DFT results

A Ti interstitial (Ti_i) in polar orthorhombic hafnium dioxide in Pca21 was studied in G0W0 from r2SCAN + r2SCAN relaxation energies (remark: a lower state may be missing; less sure for a partly filled d or f shell; a charge may not be stable; the host's gap may be too narrow; not converged with the cell's size; not checked against measurements), where its transition level above valence band (+1/0) equals 4.67 eV.